Computed values

crystal, space group, system, functional, remark, result
cubic InP, "F-43m, #216", "interstitial copper at a coherent (111) twin boundary, rotation-type twin boundary, +1 charge state, with respect to its preferred bulk site on the energetically favored side of the polar interface", PBEsol on rescaled r2SCAN geometries (VASP), not checked against measurements; uncertain by about 0.005 eV from the potential step across the fault, "site energy at 1.3 Å from the fault center toward the cation face, next to 3 P 0.001 eV"
"Cu₂O(100) with bridging OH at an areal density of 5.6/nm², standing in for copper's native oxide", -, "reaction Ru(chd)(CO)3 → Ru(chd)(CO)2* + CO (Ru(chd)(CO)3 = tricarbonyl(1,3-cyclohexadiene)ruthenium), 1.43 nm² slab cell, gas phase at 10 Pa", transition-state theory on HSE06-D3(BJ)//r2SCAN+rVV10, r2SCAN+rVV10 missed its lab check on sticking probabilities, "log10 of the net turnover frequency in s⁻¹ at 150 °C, neglecting competing reactions -10.2; log10 of the net turnover frequency in s⁻¹ at 250 °C, neglecting competing reactions -8.6; log10 of the net turnover frequency in s⁻¹ at 350 °C, neglecting competing reactions -7.5; log10 of the net turnover frequency in s⁻¹ at 450 °C, neglecting competing reactions -6.6"
gas-phase protolysis Pt(MeCp)(CH3)3 + CH3CH(CH3)OH → Pt(CH3CH(CH3)O)(MeCp)(CH3)2 + CH4, -, -, transition-state theory with Eckart tunneling on r2SCAN-D4//ωB97X-D3(BJ), the same calculation in ωB97M-V missed its lab check on rates, log₁₀ of the rate coefficient in cm³ molecule⁻¹ s⁻¹ at 100 °C in the high-pressure limit -37.0; log₁₀ of the rate coefficient in cm³ molecule⁻¹ s⁻¹ at 200 °C in the high-pressure limit -32.7; log₁₀ of the rate coefficient in cm³ molecule⁻¹ s⁻¹ at 300 °C in the high-pressure limit -29.9; log₁₀ of the rate coefficient in cm³ molecule⁻¹ s⁻¹ at 400 °C in the high-pressure limit -27.8
rutile SnO₂, -, boron-on-oxygen substitution (B_{O}), DFT-r2SCAN, this charge state isn't settled, "d_min(B–O), q = +2 1.46 angstrom; displacement of B from the lattice site in charge state +2 3.08 angstrom"
diamond cubic Si, -, "zinc–bismuth defect pair (Zn_{Si}–Bi_{Si}), overall spin moment 1 μB when the defect charge is 0, 0 μB when it is -1", HISS, such values missed their lab check, "E(q = 0, Req of q = -1) − E(q = 0, Req of q = 0) 0.14 eV; Huang-Rhys parameter for charge state 0, from the relaxed geometry of charge state -1 6.3; effective mode energy in charge state 0, one-dimensional 0/-1 configuration coordinate 23 meV; E(q = -1, Req of q = 0) − E(q = -1, Req of q = -1) 0.19 eV; Huang-Rhys parameter for charge state -1, from the relaxed geometry of charge state 0 6.9; effective mode energy in charge state -1, one-dimensional 0/-1 configuration coordinate 27 meV"
gas-phase dissociative ionization e⁻ + GeMe(NMe2) → Ge(NMe2) + CH3⁺ + 2 e⁻, -, -, ωB97M-V//ωB97X-D3(BJ), not checked against measurements, "Eth (thermochemical, 0 K) 12.45 eV"
HfSiO4, I41/amd, "vacancy of Hf next to a vacancy of O, in its lowest form at each charge", DFT-HSE06, not checked against measurements, "ΔE^f (q = -2, EF = Ev, hydrostatic, ΔV/V0 = -1.5%) 189 meV; ΔE^f (q = -2, EF = Ev, hydrostatic, ΔV/V0 = +1.5%) -239 meV; strain-induced shift in formation energy under -2% in-plane biaxial strain on (001), q = -2, EF = E_VBM 59 meV; strain-induced shift in formation energy under +2% in-plane biaxial strain on (001), q = -2, EF = E_VBM -349 meV; formation energy at -1% strain under [100] uniaxial stress relative to the unstrained crystal, charge state -2, energetically most favourable orientation, Fermi level at the valence band maximum -6 meV; formation energy at +1% strain under [100] uniaxial stress relative to the unstrained crystal, charge state -2, energetically most favourable orientation, Fermi level at the valence band maximum -108 meV"
InGaZnO₄ in the amorphous phase, -, "Ga atom (bonded to 4 O; 2.11 Å from the defect) at an O vacancy holding one H (charge -1; as H on metal; the missing O was bonded to 1 In, 2 Ga and 1 Zn; nearest metals Ga at 1.8 Å, Ga at 2.1 Å, In at 2.3 Å, Zn at 2.4 Å and In at 3.7 Å)", DFT-r2SCAN, "such values missed their lab check; a learned potential made the glass; metals trap two of the electrons, and in HSE06 such forms are almost never as stable as charge +1", ⁷¹Ga quadrupole coupling C_Q (eQV_zz/h) 36.2 MHz; asymmetry parameter η of the electric field gradient tensor 0.16
gaseous IrHF3, -, name: trifluorohydridoiridium, ωB97M-V//ωB97X-D3(BJ), spin-contaminated, Ir 5d AO contribution to the ionized MO (vertical ionization) 63 %; F 2p AO contribution to the ionized MO (vertical ionization) 31 %; root-mean-square radius of the orbital emptied on vertical ionisation 1.4 angstrom
cubic Dy₂O₃, "Ia-3, #206", interstitial tungsten (Wᵢ), DFT-HSE06, a lower state may be missing; this method missed its lab check on levels, ZPL (h⁺ capture at q = +2) 3.15 eV; structural relaxation energy after a defect of charge +2 captures a hole 0.85 eV; mean phonon energy ħω for hole capture at q = +2 58 meV; lower bound on the Huang–Rhys factor S for hole capture in charge state +2 14.7; classical activation barrier to radiationless hole capture at a centre of charge +2 1.56 eV; peak emission energy Eem for hole capture at charge +2 (if radiative) 2.30 eV
the reaction Ir(MeCp)(chd)* → Ir(cyclo[CH2CHCHCHCHCH])(MeCp)* + H* on Ir(111), -, "chd: 1,3-cyclohexadiene", harmonic transition-state theory on RPBE//rev-vdW-DF2, -, "300 °C reverse rate constant per site at unit coverages, log10(k/s⁻¹) 3.3; log10 of the reactive sticking coefficient at 300 °C -10.1"
reaction CH* → C* + H* on C54-TiSi2(131), -, -, non-spin-polarized r2SCAN+rVV10//rev-vdW-DF2 in VASP, the same calculation in rev-vdW-DF2 missed its lab check; these minima needn't be the lowest, forward activation energy from the local minimum immediately preceding the transition state 1.534 eV; reverse Ea from the product-side minimum next to the TS 0.541 eV
amorphous Ga-Zn oxide (Ga:Zn = 1:1), -, "O atom (bonded to 3 Zn; 3.22 Å from the defect) at an O vacancy holding one H (charge +1; as H on metal; the missing O was bonded to 2 Ga and 2 Zn; nearest metals Ga at 1.8 Å, Zn at 2.0 Å, Ga at 2.5 Å, Zn at 2.7 Å and Zn at 2.9 Å)", DFT-r2SCAN, such values missed their lab check; a learned potential made the glass, ¹⁷O quadrupolar coupling constant C_Q 4.33 MHz; asymmetry parameter η of the electric field gradient tensor 0.74
β-Si₃N₄(0001) with 6.0 NH₂/nm² and 6.0 NH/nm², -, "band of the scissor of NH2 bonded to Si (6 modes per cell) at the reacting site before the step N-MoF5* + NH3 → N-MoF4(NH2)* + HF (earlier: MoF6 binds at N-H and loses F as HF; one surface proton had also moved), simulation cell of 1.5 nm²", rev-vdW-DF2, such values missed their lab check in r2SCAN+rVV10, intensity-weighted average harmonic wavenumber 1501 cm-1
Si₃H₈* on Si-terminated NiSi₂(111), -, -, rev-vdW-DF2, -, "ΔE_ZPE upon adsorption 0.02 eV; q_Bader(ads) -0.06 e; ΔWF on adsorption, 1.15 nm² per adsorbate -0.05 eV; highest harmonic wavenumber of the adsorbate 2147 cm-1"
W, Im-3m, "P on W's site at the 1/2⟨111⟩ screw dislocation, Burgers vector 1/2⟨111⟩, line along ⟨111⟩, one defect per 8.2 Å of line", DFT-PBEsol, -, "dNN(P) in the bulk 2.71 angstrom; Lowdin charge of P, bulk -0.11 e"
Ga₂O₃ in the amorphous phase, -, "Ga atom (bonded to 5 O at 1.88 to 2.01 Å) (the 2nd highest in coupling of 3 such), quenched, defect-free, sample ID 3", DFT-r2SCAN, such values missed their lab check; a learned potential made the glass, ⁷¹Ga quadrupole coupling C_Q (eQV_zz/h) 15.9 MHz; asymmetry parameter η of the electric field gradient tensor 0.16
an isolated pair of neutral Li and Sc atoms, -, "lowest electronic state found, positive if the Sc end is positive", scalar-relativistic r2SCAN, -, dipole moment μ at an interatomic distance of 0.7 Å 3.49 D; dipole moment μ at an interatomic distance of 0.8 Å 3.57 D; dipole moment μ at an interatomic distance of 0.9 Å 3.40 D; dipole moment μ at an interatomic distance of 1 Å 3.04 D; dipole moment μ at an interatomic distance of 1.1 Å 2.58 D; dipole moment μ at an interatomic distance of 1.2 Å 2.00 D
initially clean α-MoO₃(010) surface after adsorption of 10.8 HF molecules per nm², -, cell area 1.29 nm², r2SCAN+rVV10, "a rebuilt layer, which a real surface needn't reach; from a provisional projection; the slab may be too thin", "initial-state average ICOHP of the back bonds to Mo left unbroken, for surface O that gains 1 added H neighbors -7.20 eV; avg. ICOHP (O–Mo back bonds, intact), after modification, surface O bound to 1 added H -5.37 eV"
"SiMe4 adsorbed on Ge(100)-(2×1), with one H on each dimer atom", -, "not dissociated, surface concentration 0.78E14 cm-2", r2SCAN+rVV10, -, distortion energy of the surface on adsorption 0.00 eV; adsorbate contribution to the deformation energy 0.00 eV; interaction energy of the deformed adsorbate and surface -0.29 eV; nonlocal dispersion component of E_ads -0.25 eV
cubic In₂O₃, -, "vacant indium site (Va_{In}), charge +2, spin 3/2, on the In site with 6 O at a mean 2.19 Å, about C2 symmetry, nucleus: O with 3 In at 2.17 to 2.27 Å, with the most spin, mean of 2 alike", r2SCAN on HSE06 geometries, "a lower, rearranged state exists; the state is in doubt; the ground state is unsure; in a test radical the isotropic part was over 25% off the all-electron value", ¹⁷O isotropic hyperfine coupling constant -30.3 MHz; uniaxial hyperfine constant b of the oxygen-17 nucleus (A∥ = a + 2b) -38.7 MHz
amorphous SiO₂ surface with an OH density of 4.1 nm⁻², -, "reaction Ru(chd)(CO)3 → Ru(chd)(CO)2* + CO (Ru(chd)(CO)3 = tricarbonyl(1,3-cyclohexadiene)ruthenium) at a full inhibitor layer of (dimethylamino)trimethylsilane (bound by SiMe3(NMe2) + H* → SiC3H9* + C2H7N; 2.8 per nm²), supercell area of 1.45 nm²", rev-vdW-DF2//r2SCAN+rVV10, "not checked against measurements; a product has no bond to the surface, and might desorb; one patch of a glass that a learned potential made; the slab has a lower form", "overall reaction energy, separated reactants to separated products 1.67 eV"
surface-bound W(CH₃)₆ on silicon-terminated tetragonal WSi₂(112), -, -, optB88-vdW//rev-vdW-DF2, the same calculation in rev-vdW-DF2 missed its lab check on binding energies, "G_ads (harmonic), 10 Pa, 200 °C 0.53 eV; G_ads (harmonic), 10 Pa, 300 °C 0.78 eV; G_ads (harmonic), 10 Pa, 400 °C 1.03 eV"
InF₃(01-12) surface, -, "reaction In* + 3 F* + 3 Ga(NMe2)3(g) → In vacancy + In(NMe2)3(g) + 3 GaF(NMe2)2(g) at a top In atom (originally bonded to 6 F), cell area 1.17 nm²", ωB97M-V//r2SCAN+rVV10, r2SCAN+rVV10 missed its lab check on which materials etch, overall energy of reaction per atom etched 4.53 eV